Simulation summary

Crystal, Space group, Functional, Remark, Result, experimental value
Ni2V4O9, "P-1, #2", r²SCAN+U, -, max. atomic moment 1.66 μB; spontaneous magnetization 0.00 T; energy advantage of parallel spin alignment over the best alternative arrangement -18 meV per magnetic atom, -
Zr3CoSi3, "C2/m, #12", r2SCAN, -, max. atomic moment 0.93 μB; spontaneous magnetization 0.00 T; magnitude of the spin polarisation of the Fermi-level density of states 0.00 %; energy advantage of parallel spin alignment over the best alternative arrangement -13 meV per magnetic atom, -
GaIr3O8, "Immm, #71", r2SCAN, -, max. atomic moment 0.30 μB; spontaneous magnetization 0.00 T; magnitude of the spin polarisation of the Fermi-level density of states 0.00 %; energy advantage of parallel spin alignment over the best alternative arrangement -9 meV per magnetic atom, -
Mg8Hg3RhS12, "P1, #1", r2SCAN, -, max. atomic moment 1.71 μB; spontaneous magnetization 0.00 T; energy advantage of parallel spin alignment over the best alternative arrangement -12 meV per magnetic atom, -
PbMn2F6, "Pnma, #62", r²SCAN+U, -, max. atomic moment 4.21 μB; spontaneous magnetization 0.00 T; energy advantage of parallel spin alignment over the best alternative arrangement -12 meV per magnetic atom, -
Ti4NbO8, "Cm, #8", r²SCAN+U+rVV10, the magnetic order is undecided, max. atomic moment 0.73 μB; spontaneous magnetization 0.08 T; magnitude of the spin polarisation of the Fermi-level density of states 89 %, -
Mn3FeGa4, "P4/mmm, #123", r2SCAN, the magnetic order is undecided, max. atomic moment 3.40 μB; spontaneous magnetization 0.08 T; magnitude of the spin polarisation of the Fermi-level density of states 21 %; energy advantage of parallel spin alignment over the best alternative arrangement -65 meV per magnetic atom, -
Cu2InO4, I41/a, r²SCAN+rVV10, -, max. atomic moment 0.56 μB; spontaneous magnetization 0.00 T, -
Bi2Os2O7, Fd-3m, r2SCAN, -, max. atomic moment 0.78 μB; spontaneous magnetization 0.00 T; magnitude of the spin polarisation of the Fermi-level density of states 0.00 %; energy advantage of parallel spin alignment over the best alternative arrangement -54 meV per magnetic atom, -
Ni5HfO4(BO3)2, Pbam, r²SCAN+U, -, max. atomic moment 1.70 μB; spontaneous magnetization 0.00 T; energy advantage of parallel spin alignment over the best alternative arrangement -29 meV per magnetic atom, -
A-site-ordered perovskite NaCu3Ru4O12, -, r2SCAN, -, max. atomic moment 1.05 μB; spontaneous magnetization 0.35 T; magnitude of the spin polarisation of the Fermi-level density of states 100 %, -
Gd2Zn6Ge3, "P-62m, #189", r2SCAN, -, max. atomic moment 7.11 μB; spontaneous magnetization 0.00 T; magnitude of the spin polarisation of the Fermi-level density of states 0.00 %; energy advantage of parallel spin alignment over the best alternative arrangement -13 meV per magnetic atom, -
AuSi7O16, "C2, #5", r2SCAN, the magnetic order is undecided, max. atomic moment 0.23 μB; spontaneous magnetization 0.03 T; energy advantage of parallel spin alignment over the best alternative arrangement 0.0 meV per magnetic atom, -
UZr2N3, "C2/m, #12", r2SCAN, -, max. atomic moment 1.40 μB; spontaneous magnetization 0.00 T; magnitude of the spin polarisation of the Fermi-level density of states 0.00 %; energy advantage of parallel spin alignment over the best alternative arrangement -9 meV per magnetic atom, -
VNi, I41/amd, r2SCAN, -, max. atomic moment 1.08 μB; spontaneous magnetization 0.76 T; magnitude of the spin polarisation of the Fermi-level density of states 22 %; energy advantage of parallel spin alignment over the best alternative arrangement 30 meV per magnetic atom, -
Pu2Ni3Si, "P6_3/mmc, #194", r2SCAN, -, max. atomic moment 4.53 μB; spontaneous magnetization 0.00 T; magnitude of the spin polarisation of the Fermi-level density of states 0.00 %; energy advantage of parallel spin alignment over the best alternative arrangement -48 meV per magnetic atom, -
double perovskite Ba2NiWO6, -, r2SCAN, -, max. atomic moment 1.68 μB; spontaneous magnetization 0.00 T; energy advantage of parallel spin alignment over the best alternative arrangement -21 meV per magnetic atom, "ordered moment = 2.3 μB (perovskite, for Ni, neutron diffraction)"
Sr8RhZr7O24, "P-1, #2", r²SCAN0, the magnetic order is undecided, max. atomic moment 0.61 μB; spontaneous magnetization 0.02 T, -
Ni3Cu, "I4/mmm, #139", r2SCAN, -, max. atomic moment 0.75 μB; spontaneous magnetization 0.52 T; magnitude of the spin polarisation of the Fermi-level density of states 63 %; energy advantage of parallel spin alignment over the best alternative arrangement 55 meV per magnetic atom, -
Ba8AgTa7O16N8, "P4mm, #99", r2SCAN, the magnetic order is undecided, max. atomic moment 0.76 μB; spontaneous magnetization 0.00 T; magnitude of the spin polarisation of the Fermi-level density of states 0.00 %; energy advantage of parallel spin alignment over the best alternative arrangement -3 meV per magnetic atom, -
PbMg7Mo16O32, "I-42m, #121", r²SCAN+U, -, max. atomic moment 1.73 μB; spontaneous magnetization 0.00 T; energy advantage of parallel spin alignment over the best alternative arrangement -231 meV per magnetic atom, -
Y3Fe5O12 garnet, -, r2SCAN, -, max. atomic moment 3.83 μB; spontaneous magnetization 0.25 T; energy advantage of parallel spin alignment over the best alternative arrangement -280 meV per magnetic atom, "ordered moment = 3.75 μB (garnet, for Fe, octahedral (a) site, polarized neutron diffraction), saturation magnetisation = 0.176 T (garnet, 298 K)"
Ba2MnTe3, "Pnma, #62", SCAN, -, max. atomic moment 4.31 μB; spontaneous magnetization 0.00 T; energy advantage of parallel spin alignment over the best alternative arrangement -31 meV per magnetic atom, -
CrTi15S32, "R-3m, #166", r²SCANh, the magnetic order is undecided, max. atomic moment 2.72 μB; spontaneous magnetization 0.04 T, -